DFT results

GGA-PBEsol predicts that InAgO in C2/m has a mean distance d_avg of the 2 nearest atoms from the Ag site of 2.200 Å.